Computed values

formula  space group  method  surface energy [J/m²]
BaGd<sub>2</sub>NiO<sub>5</sub>(015) slab  Immm  r2SCAN+U+rVV10  1.2